DFT results

ordered W0.25Mo0.75S0.75Se1.25 (space group P3m1) was studied in GFN1-xTB (tight binding) (remark: doubtful: it relaxed to a cell whose proportions differ from the given one's by over 8%), where its calculated occupied-unoccupied gap equals 0.081 eV.

The (100) surface of Ag2CuSn (space group Pmmn) (9.4 Å thick) was studied in RPBE, where its surface energy equals 0.64 J m⁻².

Nb_{Mo} in alpha-Na2MoO4 (substitution level 1/4) was studied in r2SCAN, where its unit cell dimension a equals 9.099 Å, its average distance from the impurity site to the 4 nearest atoms equals 1.854 Å and its relative change in mean atomic volume equals 1.067 %.

Within MACE-MPA-0 (machine-learned potential), IrNiCuAl3 (space group P4mm) is found to have an average volume per atom of 12.9 Å3/atom.

The (100) surface of LaLuO3 (space group Pnma) (11.8 Å thick) was studied in LDA, where its CBM depth below vacuum equals 2.42 eV.

Within rev-vdW-DF2, a 2D form of PbSi3C3Sn (space group R3m) (1L nanosheet) (remark: doubtful) is found to have a vacuum work function of 4.80 eV.

Y_{Hf} in NaCl-type HfC (substitution level 1/16) was studied in PBE (remark: doubtful: it includes the strain energy of another functional's geometry), where its substitutional energy equals 1.94 eV.

Within HSE06@PBE, the (11-20) surface of ordered In0.5Al0.5N (space group R3m) (8.3 Å thick) is found to have a calculated energy gap of 1.83 eV. Experimentally, In0.5Al0.5N (alloy, wurtzite, P63mc) has an optical gap of 2.56 eV (film, sputtered on sapphire, degenerate n-type 10^20-10^21 cm-3, Burstein-Moss shifted).